Compound; Symmetry; Case; experimental value; Functional; Remark; Result
Fe2Te (iron telluride); P-3m1, No. 164; two-dimensional (2D) nanosheet, 1L; -; rVV10; doubtful; "magneto-crystalline anisotropy energy per atom (positive values indicate an easy axis) 0.132 meV per atom; areal magnetocrystalline anisotropy energy density of the film (easy axis positive) 0.909 mJ/m²"
rhombohedral CrI3; -; two-dimensional (2D) nanosheet, 1L; -; rVV10; doubtful; magneto-crystalline anisotropy energy per atom (positive values indicate an easy axis) 0.143 meV per atom
Pt2Ni; I4/mmm; (001) surface, 11.0 Å film; -; GGA-PBEsol; doubtful; "magneto-crystalline anisotropy energy per atom (positive values indicate an easy axis) -0.104 meV per atom; areal magnetocrystalline anisotropy energy density of the film (easy axis positive) -1.350 mJ/m²"
Co4Ni3Pd intermetallic; P-6m2, No. 187; -; -; GGA-PBEsol; doubtful; "magneto-crystalline anisotropy energy per atom (positive values indicate an easy axis) 0.076 meV per atom; K_u 1.106 MJ/m³"
Mn2Pt10AsP; I4/mmm, No. 139; -; -; GGA-PBEsol; doubtful; "magneto-crystalline anisotropy energy per atom (positive values indicate an easy axis) -0.218 meV per atom; K_u -2.306 MJ/m³"
Fe3Si (iron silicide); P63/mmc, No. 194; -; Fe3Si (D0_3 (AlFe3 type), Fm-3m): magnetic anisotropy constant = 0.0108 MJ/m³ (0 K); GGA-PBEsol; doubtful; "magneto-crystalline anisotropy energy per atom (positive values indicate an easy axis) 0.161 meV per atom; K_u 2.431 MJ/m³"
Sc2Mn2FeCo3C2; Fmmm, No. 69; -; -; GGA-PBEsol; doubtful; "magneto-crystalline anisotropy energy per atom (positive values indicate an easy axis) -0.121 meV per atom; K_u -1.762 MJ/m³"
Mn4Co8Zn3In intermetallic; Pm-3m, No. 221; -; -; DFT-LDA; -; "magneto-crystalline anisotropy energy per atom (positive values indicate an easy axis) 0.000 meV per atom; K_u 0.000 MJ/m³; M_orb for the most magnetic atomic species 0.019 Bohr magnetons; MnCo2Zn–MnCo2In mixing energy (Fm-3m endmembers as reference) 13.34 meV per atom; isotropic Poisson ratio (VRH) 0.346"
NiPt; I41/amd; (001) surface, 9.5 Å film; -; GGA-PBEsol; doubtful; "magneto-crystalline anisotropy energy per atom (positive values indicate an easy axis) -1.080 meV per atom; areal magnetocrystalline anisotropy energy density of the film (easy axis positive) -12.73 mJ/m²"